Computed values

Rb₂BiF₇ (space group #15) / r2SCAN / conduction-band density-of-states effective mass: 1.3 m₀ / conduction-band effective DOS at 300 K: 3.7e+19 cm⁻³ / energy difference between the first and second conduction bands: 0.49 eV / hole effective mass: 24 m₀ / hole density-of-states effective mass: 24 m₀ / hole effective density of states (Nv) at 300 K: 2.9e+21 cm⁻³
C₈H₇BrO₂Ru (space group #2) / r²SCAN+rVV10 / conduction-band density-of-states effective mass: 6.0 m₀ / conduction-band effective DOS at 300 K: 3.7e+20 cm⁻³ / energy difference between the first and second conduction bands: 0.01 eV / hole effective mass: 16 m₀ / hole density-of-states effective mass: 11 m₀ / hole effective density of states (Nv) at 300 K: 9.1e+20 cm⁻³